An O atom (bonded to 1 Ga and 3 Zn; 3.65 Å from the defect) at interstitial H (charge +1; as a hydroxyl; nearest metals In at 2.5 Å, In at 2.7 Å, In at 2.7 Å, Ga at 2.7 Å and Ga at 2.8 Å) in InGaZnO4 in the amorphous phase was studied in HSE06 on r²SCAN geometries (remark: such values missed their lab check; a learned potential made the glass; the sign means little, as η is near 1), where its ¹⁷O C_Q equals -3.75 MHz.